The reaction Si-O + HCl → Si-Cl + H-O of one molecule with one Si-O bond in organosilicate glass (SiCOH) with CH3/Si = 2/3 (Si27C18O45H54 model) (scission of one 1.65 Å bond chosen for its low-lying transition state, with 3 O and 1 C around the attacked silicon and 2 Si subtending 127° at the leaving oxygen) was studied in transition-state theory on r2SCAN+rVV10 (remark: not checked against measurements; the glass is a bond-switching model; rough, as the saddle's unstable mode wasn't resolved; no tunnelling or back reaction), where its log10 of the prefactor in s⁻¹ (including the zero-point term, 25 °C) equals 11.1, its log10 of the rate constant in s⁻¹ (once the molecule is beside the bond, 400 °C) equals 4.4, its log10 of the rate per bond in s⁻¹ (in equilibrium with the gas at 1 bar, 400 °C) equals -1.3, its log10 of the prefactor in s⁻¹ (including the zero-point term, 400 °C) equals 11.7, its log10 of the rate constant in s⁻¹ (once the molecule is beside the bond, 900 °C) equals 7.7 and its log10 of the rate per bond in s⁻¹ (in equilibrium with the gas at 1 bar, 900 °C) equals 1.5.
Within transition-state theory on r2SCAN+rVV10, the reaction Si-C + H2 → Si-H + H-C of one molecule with one Si-C bond in organosilicate glass (SiCOH) with 25% of the bridging O atoms replaced by CH2 (Si32C16O48H32 supercell) (single site chosen for a low-energy transition state: bond length 1.86 Å, Si under attack with 1 O and 3 C neighbors, departing C with 2 H and 2 Si neighbors and angles to the bond of 99°, 107° and 132°) (remark: not checked against measurements; the glass is a bond-switching model; other bonds change too; no tunnelling or back reaction) is found to have a log10 of the prefactor in s⁻¹ (including the zero-point term, 25 °C) of 12.1, a log10 of the rate constant in s⁻¹ (once the molecule is beside the bond, 400 °C) of -8.2, a log10 of the rate per bond in s⁻¹ (in equilibrium with the gas at 1 bar, 400 °C) of -13.9, a log10 of the prefactor in s⁻¹ (including the zero-point term, 400 °C) of 11.9, a log10 of the rate constant in s⁻¹ (once the molecule is beside the bond, 900 °C) of 0.2 and a log10 of the rate per bond in s⁻¹ (in equilibrium with the gas at 1 bar, 900 °C) of -5.2.
Within transition-state theory on r2SCAN+rVV10, the reaction P-O + HF → P-F + H-O of one molecule with one P-O bond in BPSG with an atomic ratio B:P:Si = 3:2:14 (modeled as Si28B6P4O75) (local environment of one typical 1.57 Å bond: 4 O around the attacked P, 1 P and 1 Si around the departing O, with a 134° bond angle at the latter) (remark: not checked against measurements; the glass is a bond-switching model; other bonds change too; the highest of 2 saddles; the H passes by way of another atom; a higher saddle may lie on the way; no tunnelling or back reaction) is found to have a log10 of the prefactor in s⁻¹ (including the zero-point term, 25 °C) of 12.6, a log10 of the rate constant in s⁻¹ (once the molecule is beside the bond, 400 °C) of 1.1, a log10 of the rate per bond in s⁻¹ (in equilibrium with the gas at 1 bar, 400 °C) of -1.6, a log10 of the prefactor in s⁻¹ (including the zero-point term, 400 °C) of 12.4, a log10 of the rate constant in s⁻¹ (once the molecule is beside the bond, 900 °C) of 5.9 and a log10 of the rate per bond in s⁻¹ (in equilibrium with the gas at 1 bar, 900 °C) of 1.3.
The reaction Si-CH3 + H2O → Si-OH + CH4 of one molecule with one Si-CH3 bond in organosilicate glass (SiCOH) with one methyl group to three Si (modelled as Si30C10O55H30) (at one 1.83 Å bond picked as typical, with the attacked Si bonded to O at 1.61, O at 1.62, O at 1.64 and C at 1.83 Å, and the leaving C to 3 H and 1 Si at angles of 110°, 111° and 112° to the bond) was studied in transition-state theory on r2SCAN+rVV10 (remark: not checked against measurements; the glass is a bond-switching model; no tunnelling or back reaction), where its log10 of the prefactor in s⁻¹ (including the zero-point term, 25 °C) equals 14.3, its log10 of the rate constant in s⁻¹ (once the molecule is beside the bond, 400 °C) equals -2.9, its log10 of the rate per bond in s⁻¹ (in equilibrium with the gas at 1 bar, 400 °C) equals -7.8, its log10 of the prefactor in s⁻¹ (including the zero-point term, 400 °C) equals 13.0, its log10 of the rate constant in s⁻¹ (once the molecule is beside the bond, 900 °C) equals 3.5 and its log10 of the rate per bond in s⁻¹ (in equilibrium with the gas at 1 bar, 900 °C) equals -2.1.